Computed values

transition state for gas-phase ligand exchange between IrCl(CO)$_3$ and Si$_2$H$_6$ to give IrH(CO)$_3$ and SiH$_3$SiH$_2$Cl, S = 0 pathway, step 1 of 2 by ωB97X-D3(BJ) => Ir-Cl bond length (bond that breaks during the reaction) 2.43 Å, MBO of the Ir–Cl bond that breaks in the reaction 0.61, Si-H bond length (bond that breaks during the reaction) 1.69 Å, MBO of the Si–H bond that breaks in the reaction 0.61, Ir–H distance (bond formed in the reaction) 1.70 Å, bond order (Mayer) of the Ir–H bond formed on going from reactants to products 0.37
intermediate formed en route from IrCl(CO)$_3$ and Si$_2$Cl$_6$ to Ir(SiCl$_3$)(CO)$_3$ and SiCl$_4$ in the gas phase, singlet state, reacting bonds present: old Ir–Cl and new Ir–Si only by ωB97X-D3(BJ) => Ir-Cl bond length (bond that breaks during the reaction) 2.43 Å, MBO of the Ir–Cl bond that breaks in the reaction 0.72, scissile Si–Si bond distance 3.43 Å, Mayer bond order of the Si-Si bond cleaved in the reaction 0.06, Ir–Si distance (bond formed in the reaction) 2.35 Å, bond order (Mayer) of the Ir–Si bond formed on going from reactants to products 0.75